RPBE//rev-vdW-DF2 gives the reaction Rh(cyclo[CCH2CH2CHCHCH2CH2CH])(EtCp)* → Rh(EtCp)* + cyclo[CCH2CH2CHCHCH2CH2CH]* on Rh(100) (remark: an adsorbate's ring lies on the surface, and has nearly left its metal; a much lower path may exist; DFT didn't follow the whole path; the saddle is mainly another motion than the bond's breaking) an activation barrier from the adsorbed reactant of 1.90 eV.

optB88-vdW//rev-vdW-DF2 gives the reaction ZnI* → Zn* + I* on Mo(110) (remark: the same calculation in rev-vdW-DF2 missed its lab check; a bond is so stretched that an adsorbate may be little more than its pieces) an activation barrier from the adsorbed reactant of 0.00 eV.

optB88-vdW//rev-vdW-DF2 predicts that the reaction Ir(C2H4)2(acac)* → Ir(C2H4)(acac)* + C2H4* on Ir(211) precovered with 7.7 CO per nm² (1.82 nm² cell, acac: acetylacetonate) (remark: the same calculation in rev-vdW-DF2 missed its lab check on clean surfaces' barriers; DFT didn't follow the whole path) has an activation barrier from the adsorbed reactant of 1.32 eV and an energy of the transition state relative to the gas-phase reactant of 0.18 eV.

rev-vdW-DF2 gives the reaction Al(N(CH3)2)3* → Al(N(CH3)2)2* + N(CH3)2* on Al-terminated RuAl(100) precovered with 16.1 O per nm² (slab area 1.61 × 10⁻¹⁴ cm² per cell) (remark: this method missed its lab check on clean surfaces' barriers; the surface itself rearranges; the layer rearranges into a lower form than its reference; counts from the reactant's rearranged layer; the top may be too high, as its layer is in a higher form than the reactant's; may include a further rebuilding of the surface; only an estimate, as no saddle converged) an activation barrier from the adsorbed reactant of 1.65 eV.

optB88-vdW//rev-vdW-DF2 predicts that dissociation of adsorbed Ru(acac)2(CO)2 into Ru(acac)(CO)2* and acac* on ruthenium(10-15) bearing a CO precoverage of 5.9 nm⁻² (1.69 nm² cell, acac: acetylacetonate) (remark: the same calculation in rev-vdW-DF2 missed its lab check on clean surfaces' barriers; DFT didn't follow the whole path) has an activation barrier from the adsorbed reactant of 1.17 eV.

rev-vdW-DF2 gives adsorbed CH3CH2CH2CH2 → adsorbed CH3CH2CH2CH + adsorbed H on θ-CuAl2(101) with Al/Cu termination (remark: this method missed its lab check) an activation barrier from the adsorbed reactant of 1.29 eV.

r2SCAN+rVV10//rev-vdW-DF2 gives COOH(ads) → CO2(ads) + H(ads) on Al-terminated Ni2Al3(10-11) (remark: the same calculation in rev-vdW-DF2 missed its lab check) an activation barrier from the adsorbed reactant of 1.03 eV.

RPBE//rev-vdW-DF2 predicts that the dissociation of adsorbed SiCl2SiCl3 into adsorbed SiCl3 and SiCl2 on Ni/Si-terminated NiSi(010) (lattice parameters b < a < c) (remark: the saddle has no imaginary mode on a rigid slab) has an activation barrier from the adsorbed reactant of 0.46 eV.